| formula | system | functional | remark | passivation reaction energy (negative if exothermic) exchanging atoms with orthorhombic S8 (Fermi level at mid-gap of amorphous InGaZnO4) [eV] | E_pass for H2S passivation with H2 evolution, negative if exothermic, E_F = midgap of amorphous InGaZnO4 [eV] |
|---|---|---|---|---|---|
| V_O with added S near the a-SiO2/a-InGaZnO4 interface (model 2) | 1.3 Å into the a-InGaZnO4 from interface 2 | r2SCAN | one site in one model; a lower structure may be missing; includes a wider rearrangement of the stack; an unsure charge correction; its depth differs with its charge; not checked against measurements | -0.17 | 0.12 |